Computed values

PET-OMat-S (machine-learned potential) run on Pd3Ni7 (C2/m) (remark: without LO-TO splitting) finished: maximum zone-center phonon frequency (no LO-TO splitting) = 261 cm-1
PET-MAD-S 1.6 (machine-learned potential) run on Ta4VMo (P4/mmm) (remark: without LO-TO splitting) finished: maximum zone-center phonon frequency (no LO-TO splitting) = 225 cm-1
MEAM (force field) run on FeCo4Ni2 (R3m) (remark: without LO-TO splitting) finished: maximum zone-center phonon frequency (no LO-TO splitting) = 380 cm-1
DFT (PBEsol) run on V3SiC (Cmcm) (remark: without LO-TO splitting) finished: maximum zone-center phonon frequency (no LO-TO splitting) = 749 cm-1